compound & space group & system & method & remark & result \\
\hline
sodium lanthanum titanate (NaLaTi$_{2}$O$_{6}$) & Pmn2$_{1}$ & - & DD-RSH-CAM with spin-orbit coupling & - & theoretical minimum direct energy gap less the fundamental gap with the dielectric-dependent range-separated hybrid DD-RSH-CAM 0.07 eV \\
copper(II) sulphide (CuS) & R$\bar{3}$m & (0001) surface & r²SCAN & - & surface energy γ 0.27 J/m^2 \\
NaCrF6 & R-3 & (101) surface & r2SCAN+U & - & surface energy γ 0.12 J/m^2 \\
Ag$_{7}$Ga$_{3}$Mg$_{2}$ & P$\bar{3}$m1 & - & r²SCAN & - & enthalpy of formation -0.07 eV/atom \\
Ac2Al9 & I4/mmm & - & r2SCAN, from the Fermi surface & - & average Drude plasma frequency 3.68 eV \\
magnesium difluoride (MgF$_{2}$) & P2/m & temperature: 800 & PET-MAD corrected by r2SCAN+rVV10, by classical dynamics at 300 K & - & α$_{L}$(300 K) from MD with a DFT-corrected MLIP 11.6 10⁻⁶/K \\
Nd2NiIn(010) surface & Cmcm & - & r²SCAN & on (010), next to In and Nd & kinetic barrier to dissociation of surface-bound N$_{2}$ with the r2SCAN meta-GGA 1.53 eV; DFT-r2SCAN transition-state energy for bond cleavage in N$_{2}$ -0.65 eV; r2SCAN final-state (FS) energy of N$_{2}$ split into neighbouring adsorbates -3.58 eV \\
N$_{5}$Sc$_{4}$Zr (010) & Cmmm & - & r²SCAN & - & surface energy γ 1.44 J/m^2 \\